Simulation summary

Task: estimate the result of a mean-field microkinetic model on rev-vdW-DF2 (worse than guessing on published processes) for the two-step Ru(C₆H₆)(1,3-CHD) → CH₃OH dosing sequence for thermal atomic layer deposition of Ru on the (0001) face of Ru (doses: 10 Pa for 2 s then 100 Pa for 10 s, with 5 s purges, chd: 1,3-cyclohexadiene) (remark: this model missed its lab check; the model has no sink for the precursor's carbon, so any that stays limits growth; no growth of Ru, with solid C favoured; that may be false, as this functional puts deposition too far uphill; not yet steady).
Answer: net growth per cycle (GPC) of Ru at 100 °C 0.035 atoms/nm²